Calculated properties

* Ba3Al2GeSi [Imm2]: r²SCAN stiffness coefficient c44 22.2 GPa, stiffness coefficient c55 12.5 GPa, stiffness coefficient c66 32.5 GPa